Calculated properties

Calculations on a metal-ferroelectric-metal stack of (111)-oriented Pca2_1 Hf0.5Zr0.5O2 and Pt(111) electrodes at zero bias (6 cation planes thick, ordered alloy, fcc Pt strained to fit the film, abrupt single-domain model, polarization counted from cubic fluorite, with 1/2 N added for each outermost cation at its top interface, polarized toward the top interface) with PBEsol with a finer k-mesh on r2SCAN+rVV10 geometries (remark: not checked against measurements; an electrode reconstructed; an electrode reconstructed in the reference capacitor; includes any change in the interface's reconstruction) yield a formation energy with respect to the stoichiometric interface and N2 at 0 K, without corrections of 0.84 eV per N added.